Calculated properties

crystal & system & method & remark & net s spin on the atom (in its PAW sphere) [electrons] & net p spin on the atom (in its PAW sphere) [electrons] & net d spin on the atom (in its PAW sphere) [electrons] \\
\hline
amorphous InGaZnO_x (In/Ga/Zn molar ratio 2/1/2) & Ga atom (neighbours O at 1.85, 1.86, 1.89 and 1.89 Å; nearest metal In at 3.02 Å; 2.02 Å from the defect) at an O vacancy (charge +1; the missing O was bonded to 1 In and 2 Ga; nearest metals Ga at 1.6 Å, Ga at 2.0 Å, In at 2.5 Å, Zn at 3.4 Å and Zn at 3.5 Å) & HSE06 on r2SCAN geometries & a learned potential made the glass; the structure isn't a minimum in HSE06; it may ionize in a larger cell; this form is never the stable one in HSE06 & 0.000 & 0.001 & 0.005 \\